First-principles data

CaAuIn5 [P4/mmm]
functional: r2SCAN meta-GGA
interband part of Im ε(ω) at a photon energy of 0.5 eV: 93
interband part of Im ε(ω) at a photon energy of 0.75 eV: 54
interband part of Im ε(ω) at a photon energy of 1 eV: 38
interband part of Im ε(ω) at a photon energy of 1.25 eV: 38
interband part of Im ε(ω) at a photon energy of 1.5 eV: 36
interband part of Im ε(ω) at a photon energy of 2 eV: 21

Sr3Ni2Ga9 [Immm]
functional: r2SCAN meta-GGA
interband part of Im ε(ω) at a photon energy of 3 eV: 14
interband part of Im ε(ω) at a photon energy of 5 eV: 6.5